Crystal & Space group & Case & Method & Remark & Result \\
\hline
Rb2ThF6 & P-62m, no. 189 & F-site vacancy (V_F), 3g site at (0.67, 0, 0.5) & r2SCAN with HSE06 band edges & further charges may be stable & (+/0) thermodynamic transition level above the valence band edge 7.13 eV; donor ionization energy (+/0) 1.59 eV; acceptor ionization energy (0/-) 8.47 eV; (0/-) thermodynamic transition level below the conduction band edge 0.26 eV \\
beryllium diphosphide & C2/c, no. 15 & Si incorporated on the P sublattice (Si_P), site multiplicity 4, Wyckoff letter e, coordinates 0 0.56 0.25 & r2SCAN with HSE06 band edges & - & acceptor ionization energy (0/-) 0.25 eV; (0/-) thermodynamic transition level below the conduction band edge 1.30 eV \\
inverse spinel magnesium gallate & P4122 & Sm-on-Mg substitution & HSE06 & further charges may be stable; 4f levels left out & (+/0) thermodynamic transition level above the valence band edge 4.71 eV; donor ionization energy (+/0) 0.04 eV \\
Ba3In2O6 & I4/mmm, no. 139 & In-on-Ba antisite defect (In_Ba), crystallographic site 2a located at 0, 0, 0 & HSE06 & - & (+/0) thermodynamic transition level above the valence band edge 2.09 eV; donor ionization energy (+/0) 0.01 eV \\